DFT results

With r2SCAN+rVV10, we obtain for a vacuum-separated HfO2 (111) slab containing 5 cation layers and constructed from the monoclinic structure (space group P21/c) (1-by-2 cell, both faces clean) (remark: not checked against measurements) an interlayer spacing between cation layers 1 and 2 (numbered from the surface, averaged over both faces) of 2.803 Å and an interlayer spacing between cation layers 2 and 3 (numbered from the surface, averaged over both faces) of 2.816 Å. With r2SCAN+rVV10, we obtain for a free-standing (100) film of 12 cation layers cut from antipolar orthorhombic (Pbca) ZrO2 (indexed on a 10.1 × 5.3 × 5.1 Å cell, bare) (remark: not checked against measurements) an interlayer spacing between cation layers 1 and 2 (numbered from the surface, averaged over both faces) of 2.273 Å, an interlayer spacing between cation layers 2 and 3 (numbered from the surface, averaged over both faces) of 2.714 Å, an interlayer spacing between cation layers 3 and 4 (numbered from the surface, averaged over both faces) of 2.322 Å, an interlayer spacing between cation layers 4 and 5 (numbered from the surface, averaged over both faces) of 2.708 Å, an interlayer spacing between cation layers 5 and 6 (numbered from the surface, averaged over both faces) of 2.323 Å and an interlayer spacing between cation layers 6 and 7 (numbered from the surface, averaged over both faces) of 2.709 Å. Calculations on an unsupported 7-cation-layer Hf0.5Zr0.5O2 (001) slab cleaved from the tetragonal P42/nmc phase (orientation given in the axes of a 3.6 × 3.6 × 5.2 Å cell, Hf planes alternating with Zr planes, both faces clean) with r2SCAN+rVV10 (remark: not checked against measurements) yield an interlayer spacing between cation layers 1 and 2 (numbered from the surface, averaged over both faces) of 2.636 Å, an interlayer spacing between cation layers 2 and 3 (numbered from the surface, averaged over both faces) of 2.610 Å and an interlayer spacing between cation layers 3 and 4 (numbered from the surface, averaged over both faces) of 2.599 Å.